Simulation summary

When Zn(Me-amd)(C2H5) adsorbed on Ni(111) (Me-amd: N,N'-dimethylacetamidinate) is calculated with optB88-vdW//rev-vdW-DF2 (remark: the same calculation in rev-vdW-DF2 missed its lab check on binding energies; some starts fell apart, so it may be short-lived), the adsorption free energy in the harmonic approximation at 200 °C and 10 Pa is -0.96 eV, the adsorption free energy in the harmonic approximation at 300 °C and 10 Pa is -0.62 eV and the adsorption free energy in the harmonic approximation at 400 °C and 10 Pa is -0.29 eV. We ran optB88-vdW//rev-vdW-DF2 on the reaction Ir(C2H4)* → Ir* + C2H4* on Ir(111) precovered with 9.7 Zn per nm² (1.03 nm² cell) (remark: this method puts whole depositions too far uphill) and found that its reaction energy for separately adsorbed reactants and products is 0.96 eV. When the aqueous cleavage of the Si-O bond of Si(C3H7)(OH)2-OSiH3 (a cluster model of a low-k film or a silane's monolayer) by HF with H3O⁺ (associative route in 1 M pre-associated etchant with 3 extra explicit solvent waters) is calculated with LC-ωPBE-D3(BJ)/SMD//B3LYP-D4 (remark: this method missed its lab check; the change with temperature is unreliable), the base-10 logarithm of the per-bond Eyring rate in s⁻¹ at 80 °C and a pre-associated etchant concentration of 1 mol L⁻¹ is 0.5. We ran r²SCAN on r²SCAN+rVV10 geometries on a C atom (in C12H15HfO; bonded to H, 2 C and Hf; one of 8 alike) of the adsorbed product of the step O-Hf(MeCp)2(OMe)* + H2O → O-Hf(MeCp)2(OH)* + MeOH (earlier: Hf(MeCp)2Me(OMe) binds at O-H and loses Me as CH4) on (101) face of alpha-cristobalite SiO2 carrying 4.9 hydroxyls per square nanometre as single silanols (0.61 nm⁻² coverage) (remark: the product may have lower forms) and found that its Q_Bader of C (ground state) is -0.21 e, its Bader charge of C with the core hole (hole charge included) is -1.29 e, its ΔN_Bader of the adsorbate (core-hole state minus ground state, overestimates charge transfer) is 0.10 and its initial-state C 1s CLS range over like atoms (max − min) is 0.43 eV. We ran a collision-limit estimate on PBE0-D3(BJ) on the gas-phase reaction WO2Cl2 → WOCl2 + O (remark: not checked against measurements; a ground state's spin is unsure) and found that its upper-bound log10 k(p→∞) at 200 °C, with k in s⁻¹ is -54.5, its upper-bound log10 k(p→∞) at 300 °C, with k in s⁻¹ is -41.9 and its upper-bound log10 k(p→∞) at 400 °C, with k in s⁻¹ is -33.0. We ran rev-vdW-DF2//r²SCAN+rVV10 on the reaction Co(py)2* + 2 Cl* → Co vacancy + CoCl2(py)2(g) (py = pyridine) at a top Co atom (originally bonded to 5 Cl) on CoCl2(10-14) slab (cell area 1.49 nm²) (remark: not checked against measurements) and found that its energy to desorb the etch product is 1.49 eV. We ran r²SCAN on r²SCAN+rVV10 geometries on a cubic ZnO (100) slab model (rock salt, Fm-3m, 4 cation layers, no substrate) (zero adsorbate coverage) (remark: not checked against measurements) and found that its surface energy per unit area (mean of both faces) is 0.8 J/m², its E − E_bulk(wurtzite, P63mc) is 437.3 meV per cation, its energy of the crystal that it was cut from relative to the bulk wurtzite (P63mc) phase is 203.3 meV per cation and its magnitude of the vacuum-level offset between the two faces is 0.00 eV. We ran r²SCAN+rVV10 on a 4-atom Ag cluster on monolayer WS2 (lowest form found, unreacted with the surface) (remark: this method missed its lab check) and found that its average adatom–adatom binding energy per atom of the cluster, isolated-adatom reference (positive = attractive) is 0.95 eV, its energy cost of splitting off one atom as an isolated adatom is 1.47 eV, its energy per atom relative to the bulk metal is 1.52 eV, its E_bind per atom, free-atom reference (positive = stable) is 1.66 eV and its reaction energy for dissociation into adsorbed fragments of 2 and 2 atoms is 1.44 eV. When cyclo[CH(SiCl3)CHCHCHCH] adsorbed on Si-terminated ZrSi2(021) (axes c < a < b) is calculated with rev-vdW-DF2, the ΔE_ZPE upon adsorption is 0.02 eV, the Bader charge on the adsorbate (net) is -1.19 e, the ΔΦ_ads at an area of 0.92 nm² per adsorbate is -0.34 eV and the highest adsorbate normal-mode frequency (harmonic approximation) is 3123 1/cm. When the O-site F dopant in amorphous InGaZnO (In/Ga/Zn = 3/1/1) (O site coordinated by one Ga (1.86 Å), one Zn (2.06 Å) and two In (2.34, 2.48 Å) in the pristine host) is calculated with HISS (remark: a learned potential made the glass; not checked against measurements; one site in one model), the reaction energy for filling the oxygen vacancy with ½F2 (charge state 0 → +1, Fermi level at the CBM, negative if favorable) is -5.45 eV and the reaction energy for filling the oxygen vacancy with ½F2 (charge state +2 → +1, Fermi level at the CBM, negative if favorable) is -3.96 eV. We ran ωB97M-V//r²SCAN+rVV10 on the reaction [CH3O3S]* + HfCp(NMe2)3 → NMe2* + [CH3O3S]Hf(C5H5)(NMe2)2 (HfCp(NMe2)3 = (cyclopentadienyl)tris(dimethylamido)hafnium) at a full inhibitor layer of methanesulfonic acid (bound by MeSO3H + NH2* → CH3SO3* + NH3; 3.4 per nm²) on NH2/NH-terminated amorphous Si3N4 (4.3 NH2/nm², 4.3 NH/nm²) (supercell area of 1.16 nm²) (remark: not checked against measurements; from a constrained structure, not a true saddle; its edge-sharing tetrahedra may be unusually reactive; one patch of a glass that a learned potential made; the slab has a lower form) and found that its apparent activation energy relative to the separated reactants is 3.07 eV and its activation energy from the adsorbed state is 3.99 eV. We ran B2GP-PLYP-D3(BJ)//ωB97X-D3(BJ) on the ion-pair process e⁻ + ZrCl4(AsH3) → [ZrCl4]⁻ + [AsH3]⁺ + e⁻ (gas phase) (remark: not checked against measurements) and found that its Eth (thermochemical, 0 K) is 8.56 eV. We ran r²SCAN on interstitial W in C (Fd-3m) and found that its closest tungsten–carbon distance, charge state +2 is 1.84 Å, its closest tungsten–carbon distance, charge state +1 is 1.83 Å, its closest tungsten–carbon distance, charge state 0 is 1.76 Å and its closest tungsten–carbon distance, charge state -1 is 1.88 Å. We ran r²SCAN+rVV10 on polar orthorhombic HfO2 (space group 29) with cation-site Sr at 3.12% and compensating O vacancies on 1.56% of the O sublattice (coherently strained (111) film, +1% biaxial, disorder represented by one Hf31SrO63 quasirandom cell, single ferroelectric domain, 1-axis long, 3-axis parallel to the fluorite-referenced polarization) and found that its e33^clamped-ion is 0.57 C m⁻², its e33^int is -1.89 C m⁻² and its clamped-ion elastic modulus C33 is 432 GPa. When a freestanding (111)-oriented ZrO2 thin film 5 cation layers thick, cut from the ferroelectric orthorhombic Pca2_1 phase (polar axis along c, 4 H2O adsorbed on each surface per 46 Å² cell) is calculated with LDA on r²SCAN+rVV10 geometries (remark: not checked against measurements; includes the effect of the field from its faces' net charge), the surface excess energy per unit area relative to the parent crystal and gaseous H2O at 0 K, averaged over both sides is -0.596 J/m² and the energy above the monoclinic bulk (space group P21/c), with H2O referenced to the free molecule at 0 K is -130.1 meV per cation. When Ru(cod)(CO)2 adsorbed on Ru(0001) (cod: 1,5-cyclooctadiene) is calculated with optB88-vdW//rev-vdW-DF2 (remark: the same calculation in rev-vdW-DF2 missed its lab check), the formation energy w.r.t. Ru(s) + CH4(g) + H2O(g) + H2(g) is 8.50 eV. When palladium diffusing interstitially in alpha-alumina (R-3c) (path: the lowest for long-range travel within one plane, charge 0) is calculated with PBEsol (remark: not checked against measurements), the lowest principal value of the elastic dipole difference, saddle point minus orientation-averaged ground state (positive = expansive) is -0.4 eV, the middle principal value of the elastic dipole difference between the transition state and the orientational average of the ground state, positive for expansion is 7.1 eV and the largest eigenvalue of ΔPij = Pij(saddle) − ⟨Pij(ground state)⟩ averaged over orientations (positive for lattice expansion) is 13.6 eV. We ran r²SCAN+rVV10 on an S vacancy near the interface of an amorphous Al2O3 layer on a MoS2 monolayer (1.5 Å into the monolayer MoS2 from interface 1, total charge 0, reaction: the S vacancy + H2 → 2 H on its cations) (remark: one path at one site in one model; a lower spin state wasn't relaxed; not checked against measurements) and found that its energy barrier from the initial state to the transition state is 0.67 eV and its activation energy of the reverse reaction is 0.93 eV. When a carbon-for-aluminum substitution in rhombohedral lanthanum aluminate (R-3c) is calculated with r²SCAN, the N_unpaired (q = +1) is 0.0, the N_unpaired (q = 0) is 1, the N_unpaired (q = -1) is 0.0 and the local magnetic moment on the C atom in charge state 0, within its PAW sphere is 0.47 Bohr magnetons. When gaseous SiMe(OMe)3 (name: trimethoxy(methyl)silane) is calculated with binary-encounter-Bethe (BEB) theory on Hartree-Fock orbitals with an ωB97M-V threshold (remark: not checked against measurements), the maximum total EI cross section is 17.8 Å² and the electron energy at the peak of the ionisation cross section is 84 eV. We ran HSEsol on a vacancy of O next to a vacancy of Zr in HfZrO4 (Pc) (an ordered alloy, in its lowest form at each charge) (remark: not checked against measurements) and found that its transition level (−3/−4) above Ev is 5.41 eV, its dε(-3/-4)/dP, referenced to the VBM is 13 meV/GPa and its shift per unit pressure of the (-3/-4) trap depth measured from the conduction band edge, EC − ET is 1 meV/GPa. When an O atom (of a hydroxyl; neighbours Zn at 2.01 Å (which has 4 O), Zn at 2.26 Å (5 O), In at 2.32 Å (6 O); H at 0.970 Å; 0.97 Å from the defect) at interstitial H (charge -1; as a hydroxyl; nearest metals Zn at 2.3 Å, Zn at 2.5 Å, Zn at 2.7 Å, In at 2.7 Å and In at 2.8 Å) in amorphous In-Ga-Zn oxide (In:Ga:Zn = 4:2:3) is calculated with LAK on r²SCAN geometries (remark: such values missed their lab check; a learned potential made the glass; it may ionize in a larger cell; metals trap two of the electrons, and in HSE06 such forms are almost never as stable as charge +1), the ¹⁷O C_Q is -6.71 MHz and the quadrupolar asymmetry is 0.62. We ran LAK + defect scattering theory on an iridium-for-nickel substitution in nickel monoaluminide (Pm-3m) (remark: not checked against measurements) and found that its specific residual resistivity (dilute limit) is 3.63 μΩ cm per at.%. When La on Ce's site in ceria (CeO2) (Fm-3m) is calculated with HSE06 (remark: not checked against measurements), the highest stable charge q is 3 e and the lowest stable charge state is -1 e.